Simulation summary

FeCo7 [Pmm2]
functional: DFT (PBE)
heat of formation: 0.02 eV/atom

Sn2TiSiO8 [Cmm2]
functional: DFT (PBEsol)
static dielectric constant κ: 20.4

W4Se7S [Cm]
functional: GFN1-xTB (tight binding)
remark: doubtful
electron band mass: 0.63 m_0

Ta3Nb3Ga2 [Pmm2], under uniaxial strain of -2% in the [100] direction
functional: DFT (PBEsol)
volume per atom: 16.7 Å³/atom

hafnium mononitride (HfN) [F-43m]
functional: TPSS
remark: doubtful
⟨v_F⟩: 7.524 10⁵ m/s

Sr2MnGe3 [Pnnm]
functional: DFT (PBE)
volume per atom: 24.6 Å³/atom

Ag3CuIn4 [Pmm2], biaxially strained by +0.75% in the (001) plane
functional: r2SCAN meta-GGA
lattice constant a: 3.166 Å
cell parameter along the b axis: 8.838 Å
c-axis lattice parameter: 5.831 Å
density: 8.616 g cm⁻³
average nearest-neighbour interatomic distance: 2.825 Å
shortest In nearest-neighbour distance: 2.762 Å

Co2Ni2GeSi3 [Pm], biaxially strained by -1.5% in the (001) plane
functional: optB86b-vdW
theoretical energy band gap: 0.00 eV